DFT results

At the PET-MAD-S 1.6 (machine-learned potential) level, Mg2Hg4S3Se3 in No. 156 shows an elastic tensor component C44 of 12.87 GPa, a VRH Poisson's ratio of 0.365, an aggregate compressional wave velocity VP of 3.386 km s⁻¹, an isotropic aggregate VS of 1.563 km s⁻¹ and a Debye characteristic temperature from elastic data of 175.1 K.
According to DFT (PBEsol), L12 NbRu3 has an elastic tensor component C44 of 187.5 GPa, a VRH Poisson's ratio of 0.294, an aggregate compressional wave velocity VP of 6.505 km s⁻¹, an isotropic aggregate VS of 3.516 km s⁻¹ and a Debye characteristic temperature from elastic data of 481.8 K.